Simulation summary

Task: estimate the DFT (r2SCAN) result for the (21-31) surface of Sc6AsO12 [R-3] (O-terminated, with O and 2 O beneath).
Answer: vertical relaxation of surface oxygen (negative towards the centre of the slab) 0.01 Å